First-principles data

sinoite (disilicon dinitride oxide), complex of an Al atom occupying a Si lattice site and a P atom occupying a Si lattice site (Al_Si–P_Si), most stable geometry for each charge state / HSE (remark: not checked against measurements) / ΔE_f (q = 0) at a hydrostatic volume change ΔV/V_0 = -1.5% 20 meV / ΔE_f (q = 0) at a hydrostatic volume change ΔV/V_0 = +1.5% -25 meV / formation energy at -2% (001) biaxial strain relative to the unstrained crystal, q = 0 48 meV / formation energy at +2% (001) biaxial strain relative to the unstrained crystal, q = 0 -92 meV / change in defect formation energy at -1% strain under uniaxial stress along [100], charge state 0 21 meV / change in defect formation energy at +1% strain under uniaxial stress along [100], charge state 0 -24 meV
bare α-Al2O3(0001), Br atom (bonded to Ti) of intact adsorbed TiBr4, coverage 0.73 per nm² / HSE06 ΔSCF on r2SCAN+rVV10 geometries (remark: not checked against measurements; partly dissociated, with a bond stretched by over 18%) / Br 3d5/2 core-level shift (CLS) from the line of Br bound to Ti in gas-phase TiBr4 -2.41 eV
vanadium aluminium carbide [P63/mmc], Sb atom occupying a vanadium lattice site (Sb_V) / RPBE on r2SCAN geometries (remark: not checked against measurements) / solution energy of Sb relative to bulk Sb and bulk V 5.17 eV
AlN(10-10), with one F on each top Al and one H on each top N, recoil ejection of N from the surface, kick along the outward normal to the N atom, which has 4 N-Al bonds to the surface and lies 2.47 Å below the highest atom, 0.93 nm² cell at 0 K / r2SCAN molecular dynamics (remark: not checked against measurements) / outward E_kin of N after escape (estimate for 20.99 eV recoil) 4.13 eV